Simulation summary

* substitutional Bi on the W site in amorphous W39Si23N38, site-averaged: RPBE on r2SCAN geometries (remark: not checked against measurements; a learned potential made the glass; some hops end in hardly any well; sites were chosen for an easy hop of the host's atom) migration energy for exchange with a neighbouring W vacancy 1.31 eV
* substitutional P on the W site in amorphous W50Si20N30, site-averaged: PBEsol on r2SCAN geometries (remark: not checked against measurements; a learned potential made the glass; some hops don't start from their lowest state; sites were chosen for an easy hop of the host's atom) migration energy for exchange with a neighbouring W vacancy 0.75 eV